Q: What does DFT-r2SCAN give for an O atom (bonded to 2 In, 1 Ga and 1 Zn; 3.31 Å from the defect) at an O vacancy (charge +2; the missing O was bonded to 1 In, 1 Ga and 2 Zn; nearest metals Ga at 2.4 Å, In at 2.5 Å, Zn at 2.5 Å, Zn at 2.8 Å and Ga at 3.2 Å) in amorphous InGaZnO4 of low density (5.53 g/cm³) (remark: not checked against measurements; a learned potential made the glass; without the cell's charged background, about 0.2 eV higher per unit of positive charge; with the core hole its sign may differ)?
A: The initial-state O 1s core-level shift (CLS) from the mean O binding energy in the defect-free film is 0.32 eV and the initial-state contribution to the O 1s binding energy shift, referenced to the same atom with no defect present is 0.08 eV.